r²SCAN gives tetragonal CuGa<sub>4</sub>Al intermetallic [I4/mcm] an average Bader volume per Cu atom of 15.2 Å3, an average Bader volume per Ga atom of 18.0 Å3 and an average Bader volume per Al atom of 11.3 Å3.

r²SCAN gives MgSn2O5 [Cmcm] an average Bader volume per Mg atom of 4.9 Å3, an average Bader volume per Sn atom of 10.5 Å3 and an average Bader volume per O atom of 15.5 Å3.

r²SCAN predicts that LaMgCuGa [F-43m] has an average Bader volume per La atom of 22.6 Å3, an average Bader volume per Mg atom of 7.6 Å3, an average Bader volume per Cu atom of 25.1 Å3 and an average Bader volume per Ga atom of 30.3 Å3.

r²SCAN gives orthorhombic Zr<sub>5</sub>FeRh<sub>2</sub> intermetallic [Pbam] an average Bader volume per Zr atom of 15.8 Å3, an average Bader volume per Fe atom of 22.5 Å3 and an average Bader volume per Rh atom of 26.1 Å3.